RuAsSe in P2_1/c, #14, (001) slab, 5.7 Å thick film; LDA (remark: doubtful: it includes the strain energy of another functional's geometry); surface energy 1.1 J/m2
Nb2FeTe3S3 in Cm, #8; HSE06; largest spin moment on one atom 2.922 μB
gallium-III, (110) slab, 6.0 Å thick film; r²SCAN (remark: doubtful); density of states within about 0.2 eV of the Fermi level 0.413 states/eV per atom
WCrN2 in Cm, #8, Cu_Cr defect, 1-in-8 replacement; PBEsol; lattice constant a 4.925 Å; lattice constant b 2.877 Å; lattice constant c 5.520 Å; mean distance from the doped site to its 6 nearest neighbours 2.163 Å; change in volume per atom 0.562 %
ordered In0.8Al0.2As0.6Sb0.4 in R3m, #160, (11-20) slab, 4.4 Å thick film; HSE06; ionization energy 5.5 eV
SnIn2Ag7 in Cm, #8; GAM; volume 21 Å³/atom
Al3RhCa2 in P6_3/mmc, #194, (10-10) slab, 4.8 Å thick film; HSE06 (remark: doubtful); density of states within about 0.2 eV of the Fermi level 0.729 states/eV per atom
Pt6MnTi5 in Immm, #71, (001) slab, 11.8 Å thick film; r²SCAN (remark: doubtful); net moment 0.6 μB/atom
ScZrRuIn in P4mm, Ti substituting for Sc, 1 in 8; PBEsol; theoretical gap between filled and empty levels 0.000 eV
ordered Sn0.25Si0.25Ge0.5 in Imm2, #44, (110) slab, 11.8 Å film with H-terminated surfaces; r2SCAN+rVV10; theoretical smallest direct gap 1.373 eV
K5AuP2 in R-3m, (11-20) surface, 11.1 Å film; HISS+SOC; theoretical smallest direct gap 0.759 eV
In2ZnBa5 in Pbam, #55; r²SCAN; energy of formation -0.3 eV/atom